DFT results

1. La2PdNiSn2 [P-6m2]: AM05 N(E) within ~0.2 eV of EF 0.747 states/eV per atom
2. Rb2MgH4 [I4/mmm]: DFT-LDA formation energy -0.38 eV per atom
3. Al3B3Sb4As2 [P3m1]: r2SCAN+SOC atomic volume 21.8 Å3/atom
4. Cs4Ge2Cl4IBr3 [Amm2]: MGGAC electron effective mass 0.32 mₑ
5. Mo2VReS8 [Imm2]: r2SCAN+rVV10 calculated lowest direct band-gap energy E_dir 1.195 eV
6. VMn2Ge [P4/mmm], on the lattice of VMn2Si: TM N(E) within ~0.2 eV of EF 0.507 states/eV per atom, average Fermi velocity 2.678 10⁵ m/s, spin polarisation near the Fermi level -87.24 %, largest local spin magnetic moment μ_spin 0.691 μB
7. Mo6Ru7 [R-3m]: optB88-vdW (remark: doubtful: it includes the strain energy of another functional's geometry) formation energy 0.15 eV per atom
8. KTlZn2As2 [P-3m1]: DFT (PBEsol) electron effective mass 0.04 mₑ
9. W2Fe3Si [P63/mmc], spins 120° order: DFT (PBEsol) largest local spin magnetic moment μ_spin 0.857 μB, energy referenced to the calculation started from parallel spins 81.62 meV per Fe atom, N(E) within ~0.4 eV of EF 1.430 states/eV per atom
10. Na2BeGeSb2 [P3m1]: DFT-LDA θD from elastic constants 237.1 K
11. ScAl2Ga2N5 [I-4m2], -1% biaxial strain in the (001) plane: DFT (r2SCAN) atomic volume 11.5 Å3/atom
12. Mg2HfTiN4 [P1]: DFT (PBEsol) (remark: doubtful: the cells may differ in a second way, such as a distortion that only some of them made, so their differences needn't come from the stated change) electron effective mass 0.43 mₑ
13. MgCdSi2As4 [Ama2]: DFT (r2SCAN) atomic volume 24.1 Å3/atom
14. Na4HgP2 [R-3m]: DFT (r2SCAN) calculated lowest direct band-gap energy E_dir 1.483 eV
15. Ta3RhCo4Ir4 [P2/m]: DFT (r2SCAN) mean distance between the tantalum site and the 12 closest atoms 2.673 Å
16. SrMgAg2In2 [P-3m1], -0.5% biaxial strain in the (0001) plane: TM atomic volume 24.0 Å3/atom
17. PbPdSe2O6 [C2/c], on the lattice of BaPdSe2O6: DFT (PBEsol) harmonic mean of the directional hole effective masses 1.520 mₑ
18. Au5Co [Cmmm], no spin: N12 N(E) within ~0.4 eV of EF 1.310 states/eV per atom
19. CsTlIn2ICl3 [Cm]: DFT (r2SCAN) electron effective mass 0.84 mₑ
20. Ba5Se4Te [I4/m], on the lattice of Sr5Se4Te: PET-OMat-S (machine-learned potential) Voigt–Reuss–Hill shear modulus 24.68 GPa, aggregate Young's modulus Y (VRH) 65.87 GPa, C11 139.6 GPa, C12 41.53 GPa, C13 18.95 GPa, C33 159.5 GPa
21. KCuBi2O2Se2 [P-4m2]: DFT (r2SCAN) atomic volume 20.2 Å3/atom
22. TiRuRhAl [F-43m]: DFT (PBEsol) atomic volume 13.6 Å3/atom
23. FeI3 [P63/mcm], on the lattice of RuI3: rev-vdW-DF2 net spin moment 0.25 Bohr magnetons per atom
24. Mo2Ir3Co3 [Pm], +1.5% uniaxial strain along [100]: BEEF-vdW N(E) within ~0.2 eV of EF 0.777 states/eV per atom, spin polarisation near the Fermi level 12.22 %, largest local spin magnetic moment μ_spin 0.969 μB
25. C20H8F2Mn2O8S2 [P-1]: r2SCAN+rVV10 calculated band gap 2.27 eV
26. C6H2I2N2O [P212121]: r2SCAN+D3(BJ) atomic volume 16.1 Å3/atom
27. MgCd2ZnS4 [P-42m]: AM05 Voigt–Reuss–Hill shear modulus 19.91 GPa, aggregate Young's modulus Y (VRH) 54.05 GPa, C11 79.60 GPa, C12 56.26 GPa, C13 54.92 GPa
28. Mo2TiSe6 [P-31m], on the lattice of Zr2TiSe6: r2SCAN+rVV10 calculated band gap 0.00 eV
29. Cd4SSe3 [Amm2]: DFT (r2SCAN) crystallographic density Dx 5.313 g/cc, ⟨dNN⟩ 2.606 Å, unit-cell parameter a 4.297 Å, cell length b 8.599 Å, cell parameter along the c axis 12.16 Å, mean distance between the cadmium site and the 4 closest atoms 2.633 Å
30. SrMn3O4 [Cmmm]: DFT (r2SCAN) crystallographic density Dx 4.815 g/cc, ⟨dNN⟩ 2.035 Å, unit-cell parameter a 5.595 Å, cell length b 11.25 Å, cell parameter along the c axis 3.466 Å, mean distance between the manganese site and the 4 closest atoms 1.974 Å
31. Zn2InSb2 [I4/mmm], +1.2% biaxial strain in the (110) plane: DFT (PBEsol) atomic volume 23.9 Å3/atom
32. Au2AgCu2In2 [C2/m]: PET-OMAD-S (machine-learned potential) (remark: without LO-TO splitting) top zone-centre optical mode 162 1/cm